We ran HSE06 hybrid DFT on PbMg2S3(11-20) (P-3m1, no. 164) (3.8 Å film) and found that its mean distance to the nearest neighbour is 2.449 Å, its distance between the film's outermost nuclei is 2.057 Å and its shortest distance between two atoms is 2.407 Å.

When Ti2CSb(10-10) (P6_3/mmc, no. 194) (8.3 Å film) is calculated with r2SCAN meta-GGA, the mean distance to the nearest neighbour is 2.277 Å, the distance between the film's outermost nuclei is 7.628 Å and the shortest distance between two atoms is 2.029 Å.

We ran r2SCAN meta-GGA on Al3Cu2Ru(110) (P4/mmm, no. 123) (12.8 Å film) and found that its mean distance to the nearest neighbour is 2.538 Å, its distance between the film's outermost nuclei is 10.72 Å and its shortest distance between two atoms is 2.501 Å.

We ran r2SCAN meta-GGA on Pd4Rh(10-11) (R-3m, no. 166) (7.1 Å film) and found that its mean distance to the nearest neighbour is 2.654 Å, its distance between the film's outermost nuclei is 6.333 Å and its shortest distance between two atoms is 2.594 Å.

We ran r2SCAN meta-GGA on MoNbSi(001) (Pnma, no. 62) (4.0 Å film) and found that its mean distance to the nearest neighbour is 2.551 Å, its distance between the film's outermost nuclei is 2.470 Å and its shortest distance between two atoms is 2.506 Å.

When Ni6Y2B(111) (Fm-3m, no. 225) (8.9 Å film) is calculated with r2SCAN meta-GGA, the mean distance to the nearest neighbour is 2.155 Å, the distance between the film's outermost nuclei is 7.291 Å and the shortest distance between two atoms is 1.974 Å.

When InSbSe2(11-20) (R-3m, no. 166) (14.6 Å film) is calculated with r2SCAN meta-GGA, the mean distance to the nearest neighbour is 2.847 Å, the distance between the film's outermost nuclei is 12.98 Å and the shortest distance between two atoms is 2.685 Å.

When Ni3Pt2Fe2(100) (C2/m, no. 12) (12.2 Å film) is calculated with GGA-PBEsol, the mean distance to the nearest neighbour is 2.499 Å, the distance between the film's outermost nuclei is 11.22 Å and the shortest distance between two atoms is 2.472 Å.